Calculated properties

We ran r2SCAN+rVV10 on the etch step Br2(g) → Br (on a further Ge) + Br (on the site's own Ge), with the surface's Ge-Ge and Ge-Ge (the named bond) parted (the first reaction of Br2 near the Ge-Ge back bond of (*Ge)2GeBr2; once the site has reacted with 1 HBr) on H-terminated Ge(111) with one H per top-layer Ge atom (periodic surface cell, 1.25 nm² in area) and found that its Br-Br interatomic distance at the saddle point, a bond the reaction breaks is 2.48 Å and its lower bound on the imaginary frequency of the transition state is 50 cm^-1.